ordered TaGa<sub>0.5</sub>Al<sub>0.5</sub> (Pmmm, No. 47) by DFT-PBE → density of states within about 0.2 eV of the Fermi energy 0.386 states/eV per atom, average Fermi velocity 5.721 10⁵ m/s
NiFe, thin (001)-oriented layer, thickness ≈ 9 Å, indexed as {10-10} in the underlying hexagonal cell, Ru substituted for the outermost Fe by DFT-PBEsol → density of states within about 0.2 eV of the Fermi energy 1.228 states/eV per atom, spin polarization near the Fermi level -33.04 %, maximum spin magnetic moment on a single atom 2.703 μ_B
IrCu3Al5 (Imm2), (010) surface, 6.5 Å film by DFT-PBEsol (remark: doubtful: the k-mesh, or the interpolation on it, may be too coarse) → density of states within about 0.2 eV of the Fermi energy 0.349 states/eV per atom
InGaPSb (P3m1) by DFT-PBE → density of states within about 0.2 eV of the Fermi energy 0.152 states/eV per atom
InGaNSb (R3m, No. 160) by DFT-PBEsol → density of states within about 0.2 eV of the Fermi energy 0.240 states/eV per atom
rock-salt SnAs (Fm-3m, No. 225), (110) facet, film 12.1 angstroms in thickness by DFT-PBE (remark: doubtful) → density of states within about 0.2 eV of the Fermi energy 0.422 states/eV per atom
WGeSi, thin (001)-oriented layer, ~12 Å thick ({101} of the parent tetragonal lattice), outermost Ge replaced by Ta by DFT-PBEsol → density of states within about 0.2 eV of the Fermi energy 0.460 states/eV per atom
Mn<sub>2</sub>Fe<sub>2</sub>Co (C2/m, No. 12), (100) facet, film 5.7 angstroms in thickness by DFT-r2SCAN → density of states within about 0.2 eV of the Fermi energy 0.623 states/eV per atom, spin polarization near the Fermi level -57.51 %, maximum spin magnetic moment on a single atom 3.579 μ_B
B1 HfN, (001) facet, film 4.5 angstroms in thickness by DFT-PBE → density of states within about 0.2 eV of the Fermi energy 0.479 states/eV per atom
Cr (Im-3m), (110) surface, 4.0 Å film by optB88-vdW (remark: doubtful) → density of states within about 0.2 eV of the Fermi energy 1.316 states/eV per atom
CoNi<sub>2</sub>Al<sub>3</sub> (P4/mmm, No. 123), (110) facet, film 8.0 angstroms in thickness by DFT-PBE → density of states within about 0.2 eV of the Fermi energy 0.648 states/eV per atom
Heusler MnCo<sub>2</sub>Si, (110) facet, film 7.9 angstroms in thickness by r2SCAN+rVV10 → density of states within about 0.2 eV of the Fermi energy 0.468 states/eV per atom, spin polarization near the Fermi level 27.62 %, maximum spin magnetic moment on a single atom 3.592 μ_B